Simulation summary

| Compound | Symmetry | experiment | Theory | Result |
|---|---|---|---|---|
| LiGd3SiS7 | P63 | - | r²SCAN shifted to the HSE06 gap | refractive index for 589 nm light polarised normal to the c axis 2.67; RI at 589 nm (along c) 2.66 |
| V3CoO8 | P1 | - | r²SCAN+U shifted to the HSE06 gap | index of refraction at 589 nm for light polarized 40° from the c-axis 2.03; principal refractive index at 589 nm (42° from b) 2.07; index of refraction at 589 nm along a principal axis tilted 12° from a 2.08 |
| PbHgRb2 | Cmcm | - | r²SCAN shifted to the HSE06 gap+SOC | refractive index for 589 nm light polarised parallel to the a-axis 2.07; refractive index at 589 nm for light polarized along b 3.64; RI at 589 nm (along c) 3.20 |
| PbFe3C4O12 | C2 | - | r²SCAN+U shifted to the HSE06 gap | index of refraction at 589 nm along a principal axis tilted 43° from a 1.72; refractive index at 589 nm for light polarized along b 1.95; index of refraction at 589 nm for light polarized 23° from the c-axis 1.95 |
| Na2InF5 | Cmcm | - | r²SCAN shifted to the HSE06 gap | refractive index for 589 nm light polarised parallel to the a-axis 1.35; refractive index at 589 nm for light polarized along b 1.35; RI at 589 nm (along c) 1.37 |
| YHAt2 | P63/mmc | - | r²SCAN shifted to the HSE06 gap+SOC | refractive index for 589 nm light polarised normal to the c axis 2.79; RI at 589 nm (along c) 2.76 |
| BeO2H2 | P41212 | BeO2H2 (behoite (β), P212121): refractive index = 1.544 (mean or single listed index) | r²SCAN shifted to the HSE06 gap | refractive index for 589 nm light polarised normal to the c axis 1.57; RI at 589 nm (along c) 1.56 |
| C15H6BrNO3 | P-1 | - | r²SCAN+rVV10 shifted to the HSE06 gap | principal refractive index at 589 nm (45° from b) 1.55; index of refraction at 589 nm along a principal axis tilted 43° from a 2.34; index of refraction at 589 nm for light polarized 13° from the c-axis 2.46 |
| TiZnO3 | P-1 | - | r²SCAN shifted to the HSE06 gap | index of refraction at 589 nm for light polarized 34° from the c-axis 1.86; index of refraction at 589 nm along a principal axis tilted 39° from a 1.91; principal refractive index at 589 nm (52° from b) 2.03 |
| C20H17NO | P-1 | - | r²SCAN+rVV10 shifted to the HSE06 gap | index of refraction at 589 nm along a principal axis tilted 36° from a 1.67; principal refractive index at 589 nm (29° from b) 1.94; index of refraction at 589 nm for light polarized 16° from the c-axis 2.01 |
| C20H14F2N2 | P21/c | - | r²SCAN+rVV10 shifted to the HSE06 gap | index of refraction at 589 nm along a principal axis tilted 3° from a 1.61; refractive index at 589 nm for light polarized along b 1.90; index of refraction at 589 nm almost perpendicular to the ab-plane 3.26 |
| YbHAt | P4/nmm | - | r²SCAN+rVV10 shifted to the HSE06 gap | refractive index for 589 nm light polarised normal to the c axis 2.54; RI at 589 nm (along c) 2.46 |
| K2CaCd2O4 | C2/m | - | r²SCAN shifted to the HSE06 gap | index of refraction at 589 nm along a principal axis tilted 18° from a 1.85; refractive index at 589 nm for light polarized along b 1.87; index of refraction at 589 nm for light polarized 55° from the c-axis 2.11 |
| C14H12O4S | Cc | - | r²SCAN+rVV10 shifted to the HSE06 gap | index of refraction at 589 nm along a principal axis tilted 24° from a 1.70; refractive index at 589 nm for light polarized along b 1.92; index of refraction at 589 nm for light polarized 29° from the c-axis 2.09 |
| V2PuHgO8 | C2/m | - | r²SCAN shifted to the HSE06 gap | index of refraction at 589 nm for light polarized 17° from the c-axis 1.99; refractive index at 589 nm for light polarized along b 2.02; index of refraction at 589 nm along a principal axis tilted 24° from a 2.10 |
| Ba2Gd(BO3)2Cl | P21/m | - | r²SCAN shifted to the HSE06 gap | index of refraction at 589 nm for light polarized 37° from the c-axis 1.73; refractive index at 589 nm for light polarized along b 1.79; index of refraction at 589 nm along a principal axis tilted 31° from a 1.80 |
| AgAlGeS4 | I-4 | - | r²SCAN shifted to the HSE06 gap | refractive index for 589 nm light polarised normal to the c axis 2.40; RI at 589 nm (along c) 2.34 |
| Sr6As3N | P21/c | - | r²SCAN+rVV10 shifted to the HSE06 gap | index of refraction at 589 nm for light polarized 27° from the c-axis 3.15; index of refraction at 589 nm along a principal axis tilted 62° from a 3.43; refractive index at 589 nm for light polarized along b 3.57 |
| Zn2HgCs2Se4 | C2/m | - | r²SCAN+rVV10 shifted to the HSE06 gap | index of refraction at 589 nm along a principal axis tilted 50° from a 2.44; index of refraction at 589 nm for light polarized 31° from the c-axis 2.68; refractive index at 589 nm for light polarized along b 2.71 |
| NaFr3Br4 | Cmmm | - | r²SCAN+rVV10 shifted to the HSE06 gap | refractive index for 589 nm light polarised parallel to the a-axis 1.70; refractive index at 589 nm for light polarized along b 1.69; RI at 589 nm (along c) 1.69 |
| InTlNa2S4 | P2/m | - | r²SCAN shifted to the HSE06 gap | refractive index n for 589 nm light polarised normal to (001) 2.62; refractive index at 589 nm for light polarized along b 2.82; refractive index for 589 nm light polarised parallel to the a-axis 2.85 |
| AmS2Cl2 | C2/m | - | r²SCAN+rVV10 shifted to the HSE06 gap | index of refraction at 589 nm along a principal axis tilted 53° from a 1.18; refractive index at 589 nm for light polarized along b 1.49; index of refraction at 589 nm for light polarized 26° from the c-axis 2.06 |
| Rb3NaU3S8 | R-3m | - | r²SCAN+rVV10 shifted to the HSE06 gap | refractive index for 589 nm light polarised normal to the c axis 2.73; RI at 589 nm (along c) 2.03 |
| CuNd2O4 | Cmce | - | r²SCAN shifted to the HSE06 gap | refractive index for 589 nm light polarised parallel to the a-axis 2.30; refractive index at 589 nm for light polarized along b 2.07; RI at 589 nm (along c) 2.37 |